Computed values

LAK run on TiO2(B) [C2/m], (001) slab, 6.3 Å film (remark: doubtful: it includes the strain energy of another functional's geometry) finished: surface energy = 0.63 J/m2; vs lab value: TiO2 (rutile, P42/mnm): mean surface energy 2.2 J/m² (anhydrous surface)
MEAM (force field) run on face-centered cubic Rh(111) surface, 6.6 Å film finished: surface energy = 2.60 J/m2
PET-OMat-S (machine-learned potential) run on WMo [Imma], (010) surface, 4.4 Å film finished: surface energy = 2.85 J/m2
PBEsol run on CuPt-ordered In2AsSb(11-20) surface, 4.5 Å film finished: surface energy = 0.39 J/m2
PBEsol run on ZrTiSi4 [Amm2], (010) surface, 7.2 Å film (remark: doubtful: it includes the strain energy of another functional's geometry) finished: surface energy = 2.14 J/m2
ADP (force field) run on Cr(110) surface [Im-3m], 10.0 Å film finished: surface energy = 2.20 J/m2; vs lab value: Cr (Im-3m): mean surface energy 2.3 J/m² (solid at melting point)
PBEsol run on tetragonal WSi2 [I4/mmm], (001) surface, 11.7 Å film finished: surface energy = 2.82 J/m2
PBE run on RuIr(11-20) surface [P-6m2], 9.6 Å film finished: surface energy = 3.24 J/m2